DFT results

Compound & Space group & System & Theory & Remark & γ$_{surf}$ [J m⁻²] & experiment \\
\hline
(110) GeAlAsSe surface & P4/mmm & 10.9 Å film & PBE & - & 0.21 & - \\
(110) B1 NaCl surface & - & 16.1 Å film & PET-MAD-S 1.6 (machine-learned potential) & - & 0.39 & NaCl (Fm-3m): surface energy 0.3 J/m² (experimental) \\
(11$\bar{2}$0) NbMoAs$_{2}$ surface & P$\bar{6}$m2 & 6.3 Å film & SevenNet-l3i5 (machine-learned potential) & - & 0.84 & - \\
(11$\bar{2}$0) CoAgAl surface & P3m1 & 4.2 Å film & MACE-MPA-0 (machine-learned potential) & - & 1.23 & - \\
(110) L10-ordered MnGa surface & - & 13.4 Å film & PBE & - & 1.41 & - \\
(10$\bar{1}$0) ordered W$_{0.5}$Mo$_{0.5}$C surface & P$\bar{3}$m1 & 5.1 Å film & PBE & - & 2.42 & - \\
(010) CoFe surface & Cmmm & 16.2 Å film & EAM (force field) & - & 1.77 & - \\
AlB2-type NbB2 & P6/mmm & (11-20) surface, 10.8 Å film & WC & doubtful: it includes the strain energy of another functional's geometry & 2.99 & - \\